Computed values

r2SCAN predicts that Mo diffusion along the (20-21)[1-210] symmetric tilt grain boundary in hcp Ru (remark: this method missed its lab check) has a migration energy of the substitutional molybdenum–ruthenium vacancy complex along [1$\bar{2}$10] of 1.32 eV and a migration energy of the substitutional molybdenum–ruthenium vacancy complex along [10$\bar{1}$$\bar{4}$] of 2.59 eV.